When one Cl atom replacing one O atom in amorphous In-Ga oxide (In:Ga atomic ratio 1:2) (at an O site originally bonded to Ga at 1.87 Å, Ga at 1.88 Å, Ga at 2.04 Å) is calculated with HSE06 (relaxed in HSE06) (remark: a learned potential made the glass; not checked against measurements; one site in one model), the (-/+) charge transition level below the CBM is -0.70 eV.
When interstitial O2 in low-density a-InGaZnO4 (5.24 g/cm³) (at a site beside a void where it rests at charge 0 as a triplet O2 molecule, with O bonded to no metal, and O bonded to no metal) is calculated with HISS (remark: a learned potential made the glass; not checked against measurements, and a related check on crystals missed; one site in one model; includes a lasting rearrangement of the glass), the (2-/0) charge transition level below the CBM is 0.68 eV, the (-/0) charge transition level below the CBM is 0.89 eV and the (2-/-) charge transition level below the CBM is 0.46 eV.
We ran DD-PBE0 on interstitial O in a non-crystalline In-Ga-Zn mixed oxide (In:Ga:Zn = 1:4:1 by moles of metal) (at a site where it rests at charge 0 as a peroxide ion, with O bonded to In at 2.17 Å, In at 2.23 Å, and O bonded to Ga at 1.93 Å, Ga at 2.02 Å) (remark: a learned potential made the glass; not checked against measurements, and a related check on crystals missed; one site in one model) and found that its (2-/0) charge transition level below the CBM is 1.60 eV and its (2-/0) charge transition level above the VBM is 2.41 eV.
When interstitial O in amorphous In-Ga oxide (In:Ga = 1:5) (at a site where it rests at charge 0 as a peroxide ion, with O bonded to Ga at 1.85 Å, Ga at 2.34 Å, and O bonded to Ga at 1.96 Å, In at 2.18 Å) is calculated with HSE06 (relaxed in HSE06) (remark: a learned potential made the glass; not checked against measurements, and a related check on crystals missed; the RPA puts such levels lower in energy; one site in one model; includes a lasting rearrangement of the glass), the (2-/0) charge transition level below the CBM is 1.53 eV.